crystal & space group & system & functional & remark & result \\
\hline
triclinic Cu$_{2}$InAlSSe$_{3}$ & P1 & - & HSE12s & - & calculated energy gap 1.82 eV \\
tetragonal strontium palladium silver nitride Sr$_{2}$PdAgN & P4/mmm & - & HSE & - & lowest q = 0 optical phonon frequency ν$_{opt}$ (minus sign if imaginary) 35.22 cm⁻¹ \\
B4PAsSb2 & R3m & -0.5% uniaxial strain along [11-20] & PET-OMAD-S+D3(BJ) (machine-learned potential) & without LO-TO splitting & highest Γ-point phonon frequency 776 cm⁻¹ \\
tetragonal BaMgAl intermetallic & I4/mmm & - & vdW-DF3-opt2 & - & calculated energy gap 0.00 eV \\
orthorhombic HfAuIn intermetallic & Cmcm & - & PET-MAD-S 1.6 (machine-learned potential) & without LO-TO splitting & highest Γ-point phonon frequency 165 cm⁻¹ \\
monoclinic mercury zinc cadmium selenide HgZnCdSe$_{3}$ & Cc & -1% uniaxial strain along [010] & GGA-PBEsol & - & lowest q = 0 optical phonon frequency ν$_{opt}$ (minus sign if imaginary) 26.77 cm⁻¹ \\
rhombohedral yttrium cobalt hydride YCoH$_{6}$ & R-3m & - & SevenNet-l3i5 (machine-learned potential) & - & V/N 7.3 Å3/atom \\
trigonal CaBiAsO$_{6}$ & P312 & - & DFT-LDA & doubtful: it includes the strain energy of another functional's geometry & mixing energy relative to CaBi$_{2}$O$_{6}$ and CaAs$_{2}$O$_{6}$ in the P-31m structure 30.28 meV/atom \\
rhombohedral cadmium scandium oxide Cd$_{2}$Sc$_{2}$O$_{5}$ & R3m & - & GGA-PBEsol & - & lowest q = 0 optical phonon frequency ν$_{opt}$ (minus sign if imaginary) 41.33 cm⁻¹ \\
cubic potassium silver tin selenide KAg$_{3}$SnSe$_{4}$ & P-43m & - & r2SCAN+D3(BJ)-ATM & without LO-TO splitting & highest Γ-point phonon frequency 245 cm⁻¹ \\
Ba2Sr2P2O & I4/mmm & - & GGA-PBEsol & - & m$_{e}$* 0.19 m₀ \\
monoclinic LuHf$_{3}$Pd$_{4}$ intermetallic & Cm & - & HSE & - & V/N 19.1 Å3/atom \\
LiNbO3-type magnesium titanate & R3c & -1% uniaxial strain along [11-20] & PET-OMat-S (machine-learned potential) & - & E(ε) − E(0) 0.710 meV/atom; uniaxial stress (tension positive) -2.171 GPa \\
orthorhombic CsRbAsBr$_{5}$ & Imm2 & - & PET-OMat-S (machine-learned potential) & - & incompressibility 8 GPa \\
hexagonal Ga$_{2}$TeS & P6$_{3}$mc & at 1 GPa & r2SCAN+D3(BJ) & - & V/N 25.1 Å3/atom \\
hexagonal titanium monoxide (TiO) & P-6m2 & - & GFN1-xTB (tight binding) & without LO-TO splitting & highest Γ-point phonon frequency 367 cm⁻¹ \\